Crystal  Symmetry  System  Method  Remark  Result
Cs3AuBr2  I4/mmm  -  GGA-PBEsol  -  computed Eg^dir 2.685 eV
TaTi3C4  Pm-3m  -  WC  -  V/N 10.2 A^3/atom
ZrSnO4  Cmmm  1 + 1 superlattice  GGA-PBEsol  -  lattice thermal conductivity at 300 K, averaged over x, y and z 26.11 W/m·K; directionally averaged lattice thermal conductivity at 300 K without isotope scattering 26.79 W/m·K
BaSrIrGa  R3m  -  r²SCAN  doubtful  electrical resistivity at 300 K 83.1 uOhm cm
Mg3Cd2Se5  I-4m2  -  r²SCAN  -  formation energy -1.18 eV atom⁻¹
Cd5S2Se3  R3m  +0.5% biaxial strain in the (0001) plane  r2SCANh  -  computed Eg^dir 1.601 eV
B5N3PAs  Imm2  -  SG4  -  min. optical phonon freq. at Γ (imag. as negative) 163.7 1/cm
Ag3Ga  Pm-3m  -  optPBE-vdW  -  formation energy 0.02 eV atom⁻¹
ZrTi5Te4  Cmmm  -  optB88-vdW  -  DOS near EF (about ±0.4 eV) 0.838 states/eV per atom
MnIrGa  I4mm  -  PET-OMat-S (machine-learned potential)  not the ground state  arithmetic mean of the Voigt and Reuss shear moduli 87.91 GPa; modulus of elasticity (Hill average) 232.9 GPa; second-order elastic constant C11 403.3 GPa; second-order elastic constant C12 90.67 GPa; second-order elastic constant C13 188.7 GPa; second-order elastic constant C33 257.7 GPa
Hf2Si  I4/mcm  +2.4% biaxial strain in the (001) plane  GGA-PBEsol  -  E(ε) − E(0) 19.73 meV per atom; avg. in-plane stress (+ = tension) 6.983 GPa
Al5PBi2Sb2  R3m  +1.6% biaxial strain in the (0001) plane  PET-OMat-S (machine-learned potential)  -  min. optical phonon freq. at Γ (imag. as negative) 29.60 1/cm
ScCuTe2  P-421m  -  SCAN0  -  V/N 25.1 A^3/atom
SrRh2Ge2  I4/mmm  -  r²SCAN  -  electrical resistivity at 300 K 15.4 uOhm cm
HgMg3STe3  P3m1  -  HSE  -  computed band gap 1.38 eV
Lu3GeSe2  Immm  -  GGA-PBEsol  -  bulk elastic modulus 82 GPa
MgZn6Te7  R3m  -  r²SCAN  -  hole effective mass (harmonic mean over directions) 0.279 m0
Cd6S5Se  P31m  -  PET-OMat-S (machine-learned potential)  -  second-order elastic constant C44 14.94 GPa; Poisson's ratio (Voigt–Reuss–Hill average) 0.352; longitudinal wave velocity of the polycrystalline aggregate 3.950 km/s; transverse sound velocity vt of the polycrystalline aggregate 1.886 km/s; Debye temperature (elastic) 211.1 K
TiHfO4  I41/a  -  HSE  -  min. optical phonon freq. at Γ (imag. as negative) 130.2 1/cm
WMo3Se4Te4  P3m1  +1.12% shear strain between [1-100] and [11-20]  optB88-vdW  doubtful: the gap is so narrow that the bands may be crossed or inverted  computed Eg^dir 0.142 eV
Ti2HfC3  Immm  -  rMS-RPBEl  -  V/N 11.0 A^3/atom
LaYGaZn  F-43m  -  HSE  -  formation energy -0.53 eV atom⁻¹
InAl4P4As  R3m  -  PET-OMat-S (machine-learned potential)  -  V/N 22.4 A^3/atom
Ga5Al2P4As3  R3m  -  PET-OMAD-S (machine-learned potential)  -  V/N 21.3 A^3/atom